| crystal | symmetry | functional | remark | enthalpy of mixing ΔH<sub>mix</sub> from the P-4m2 end members Ca<sub>2</sub>Pb<sub>3</sub>Sn<sub>3</sub> and Ca<sub>2</sub>Pb<sub>3</sub>Sb<sub>3</sub> [meV per atom] |
|---|---|---|---|---|
| Ca2Pb3SnSb2 | P-4m2 | DFT (PBE) | doubtful: the cell and its end members may not have kept one structure | -3.707 |